| Compound | Symmetry | Functional | Result |
|---|---|---|---|
| Sc3IrSi3 | Pnma | DFT (r2SCAN) | formation energy -1.04 eV/atom |
| Rb2Bi2S3F2 | C2/m, No. 12 | r2SCAN+rVV10 | energy above hull 0.0 meV/atom; cohesive energy 3.55 eV/atom; density 5.39 g/cm³; formation energy with spin-orbit coupling -1.490 eV/atom |
| FeCu5Al2 | P4/mmm, No. 123 | DFT (r2SCAN) | volume 12.2 Å³/atom |
| PaPdSi | P3m1, No. 156 | DFT (r2SCAN) | calculated band gap with spin-orbit coupling 0.00 eV |
| Sc3NiGa3Sn2 | P-62m, No. 189 | DFT (r2SCAN) | mean Bader basin volume (Sc) 12.3 Å³; mean Bader basin volume (Ni) 16.5 Å³; mean Bader basin volume (Ga) 18.8 Å³; mean Bader basin volume (Sn) 31.0 Å³ |
| Sc6SbAs2S3 | C2/m | DFT (r2SCAN) | interband ε2 (3 eV) 9.1; interband ε2 (5 eV) 7.9 |
| Ni4CoFeS8 | F-43m, No. 216 | hybrid DFT (HSE06) | calculated band gap 0.00 eV |
| Ru3Ir5 | I-4m2, No. 119 | DFT (r2SCAN) | interband ε2 (3 eV) 21; interband ε2 (5 eV) 5.7 |
| Ag2CoPdF6 | P-1 | r2SCAN+U | distance to the next valence band of its spin 0.00 eV |
| La3Sn | I4/mmm, No. 139 | DFT (r2SCAN) | net magnetic moment 0.00 μB/atom |
| Ta4SnGeC2 | P-6m2, No. 187 | DFT (r2SCAN) | elastic constant (C11) 288 GPa; elastic constant (C12) 113 GPa; elastic constant (C13) 177 GPa; elastic constant (C33) 313 GPa; elastic constant (C44) 139 GPa |
| Hf4CrZn3 | P4/mmm | DFT (r2SCAN) | field gradient Vzz (Cr) 1.02 ×10²¹ V/m²; field gradient's asymmetry (Cr) 0.00; quadrupole coupling size (Cr) 3.71 MHz; highest NQR line (Cr) 1.86 MHz |
| Rb3Dy3TeS8 | R-3m, No. 166 | r2SCAN+rVV10 | distance to the next valence band 0.53 eV |
| Pa(SO4)3 | P63/m, No. 176 | DFT (r2SCAN) | net spin moment (with spin-orbit coupling) 1.00 μB per formula unit |
| TaNbAu4 | Cmmm, No. 65 | DFT (r2SCAN) | elastic constant (C11) 227 GPa; elastic constant (C12) 150 GPa; elastic constant (C13) 150 GPa; elastic constant (C22) 229 GPa; elastic constant (C23) 150 GPa; elastic constant (C33) 227 GPa |
| C9H19O5P | P-1, No. 2 | r2SCAN+rVV10 | mean Bader basin volume (C) 7.9 Å³; mean Bader basin volume (H) 5.0 Å³; mean Bader basin volume (P) 5.0 Å³; mean Bader basin volume (O) 16.8 Å³ |
| CsRb3Au4 | R-3m | r2SCAN shifted to the HSE06 gap with spin–orbit coupling | calculated onset above band gap 0.96 eV; onset of direct absorption at 10 per μm 2.07 eV; direct absorption at 589 nm 11 per μm; efficiency of an ideal solar cell 0.5 μm thick by direct absorption 6.1 % |
| Y2Ni3RuGe4 | P-4m2, No. 115 | DFT (r2SCAN) | absorption of a small sphere in water (400 to 700 nm) 19 μm²/μm³; absorption of a small sphere in water (700 to 1350 nm) 5.6 μm²/μm³ |
| ScCrC2 | P63/mmc, No. 194 | DFT (r2SCAN) | largest spin moment within a sphere 1.20 μB |
| V3Mo8 | C2/m, No. 12 | DFT (r2SCAN) | mean Bader basin volume (V) 10.8 Å³; mean Bader basin volume (Mo) 16.5 Å³ |
| CoSb2O3Br2 | P-1, No. 2 | r2SCAN+U+rVV10 shifted to the HSE06 gap | refractive index at long wavelengths 2.18; electronic permittivity 4.76; refractive index at 589 nm 2.28; birefringence at long wavelengths 0.227; birefringence at 589 nm 0.290; Abbe number 16 |
| Th2Ta2O9 | C2221, No. 20 | DFT (r2SCAN) | electrons per atom (filled shells, Th 6d) 1.3; band centre from the valence band top (filled shells, Th 6d) -2.88 eV; electrons per atom (filled shells, Th 5f) 0.6; band centre from the valence band top (filled shells, Th 5f) -1.70 eV; electrons per atom (filled shells, Ta 5d) 2.3; band centre from the valence band top (filled shells, Ta 5d) -3.74 eV |
| ScTaO4 | C2/c, No. 15 | r2SCAN with spin–orbit coupling | valence spin splitting 0.00 meV; valence spin splitting coefficient α 0.00 eV Å; conduction spin splitting 0.00 meV; conduction spin splitting coefficient α 0.00 eV Å |
| Y4Zn3Al | Pmmm, No. 47 | DFT (r2SCAN) | elastic constant (C11) 100 GPa; elastic constant (C12) 47.0 GPa; elastic constant (C13) 48.9 GPa; elastic constant (C22) 132 GPa; elastic constant (C23) 16.2 GPa; elastic constant (C33) 134 GPa |